DFT results

a parallel bilayer of GaSe-type AlS on HfS2 in AbC AbbA stacking (sites lettered from the bottom, anions in capitals, strained to a common lattice) was studied in rev-vdW-DF2 (remark: not checked against measurements), where its energy of the valence band top measured from the vacuum level above equals -6.284 eV and its conduction-band minimum (CBM) measured from the upper-surface vacuum level equals -5.308 eV. PtSSe/PtSe2 heterobilayer (top/bottom) in AbC/BaC stacking, upper layer S-Pt-Se bottom to top (sites lettered from the bottom, anions in capitals, strained to a common lattice) was studied in rev-vdW-DF2 with spin-orbit coupling (remark: not checked against measurements), where its energy of the top of the valence band measured from the vacuum level on the upper side, at 0.24 of the distance from Γ to K equals -4.953 eV, its contribution of layer 1 from the bottom to the valence band maximum equals 60 %, its contribution of layer 2 from the bottom to the valence band maximum equals 40 %, its CBM energy vs. the upper vacuum level (at 0.50 of Γ→M) equals -4.496 eV, its contribution of layer 1 from the bottom to the conduction band minimum equals 31 % and its contribution of layer 2 from the bottom to the conduction band minimum equals 69 %. Within optB86b-vdW, a bilayer of GaSe-type GaInSe2 (Se-Ga-In-Se from the bottom) in AbbA BccB stacking (sites lettered from the bottom, anions in capitals) (remark: not checked against measurements) is found to have an energy of the valence band top measured from the vacuum level above of -5.938 eV and a conduction-band minimum (CBM) measured from the upper-surface vacuum level of -4.943 eV. the SWSe/SeWS bilayer of Janus WSSe in the AbA BcB configuration (under a vertical pressure of 8 GPa, sites lettered from the bottom, anions in capitals) was studied in HSE06 on r2SCAN+rVV10 geometries (remark: not checked against measurements), where its Ev(Γ) vs. top-surface vacuum level equals -5.756 eV, its contribution of layer 1 from the bottom to the valence band maximum equals 44 %, its contribution of layer 2 from the bottom to the valence band maximum equals 56 %, its E_CBM(K) − E_vac (top side) equals -4.206 eV, its contribution of layer 1 from the bottom to the conduction band minimum equals 100 % and its contribution of layer 2 from the bottom to the conduction band minimum equals 0.00 %. a bilayer of GaSe-type GaInS2 (S-Ga-In-S from the bottom) on HfSe2 in AbC AccA stacking (sites lettered from the bottom, anions in capitals, strained to a common lattice) was studied in optB86b-vdW (remark: not checked against measurements), where its energy of the valence band top measured from the vacuum level above equals -5.958 eV and its conduction-band minimum (CBM) measured from the upper-surface vacuum level equals -5.487 eV. Within r2SCAN+rVV10, a two-dimensional TiOCl2 monolayer with the NbOI2-type lattice (relaxed from a polar start) (remark: not checked against measurements; another form is lower than the polar one) is found to have an E_VBM referred to the vacuum level above, on the Γ–X path at 0.50 of its length from Γ of -8.018 eV and a conduction band minimum at Γ relative to the top vacuum level of -5.638 eV. Within r2SCAN+rVV10, an NbOI2-type monolayer of NbOI2 (at +4% biaxial strain, relaxed from a polar start) (remark: not checked against measurements) is found to have a valence band maximum relative to the vacuum above (at X) of -5.494 eV and an E_CBM(Y) − E_vac (top side) of -4.122 eV. 1L AlS (GaSe type) on polar 1L Ga2S3 (α-In2Se3 type) (1×1 on 1×1 cells, the polar layer strained to fit, the polar layer's dipole away from GaSe-type AlS, which lies on its sixfold side) was studied in r2SCAN+rVV10 (remark: not checked against measurements), where its energy of the top of the valence band measured from the vacuum level on the upper side, at 0.37 of the distance from Γ to K equals -6.357 eV, its contribution of layer 1 from the bottom to the valence band maximum equals 6 %, its contribution of layer 2 from the bottom to the valence band maximum equals 94 %, its conduction band minimum at M relative to the top vacuum level equals -4.911 eV, its contribution of layer 1 from the bottom to the conduction band minimum equals 98 % and its contribution of layer 2 from the bottom to the conduction band minimum equals 2 %.